wurtzite AlN in P63mc, Ta on Al's site, charge +1, spin 1/2, about Cs symmetry, nucleus: Al with 4 N at 1.86 to 1.90 Å, 3.2 Å from the atom with the most spin, mean of 2 alike by HSE06 (remark: the isotropic part lacks core polarization) -> principal ²⁷Al hyperfine coupling of smallest magnitude 19.8 MHz, intermediate-magnitude principal value of the ²⁷Al hyperfine tensor 20.2 MHz, largest-magnitude principal value of the ²⁷Al hyperfine tensor 25.1 MHz
alpha-Al2O3 in R-3c, C on O's site next to Ca on Al's site, charge -1, spin 1, about C1 symmetry, nucleus: Al with 5 O at 1.85 to 1.98 Å and 1 C at 2.08 Å, 2.08 Å from the atom with the most spin by HSE06 (remark: the isotropic part lacks core polarization) -> principal ²⁷Al hyperfine coupling of smallest magnitude 30.4 MHz, intermediate-magnitude principal value of the ²⁷Al hyperfine tensor 30.8 MHz, largest-magnitude principal value of the ²⁷Al hyperfine tensor 48.9 MHz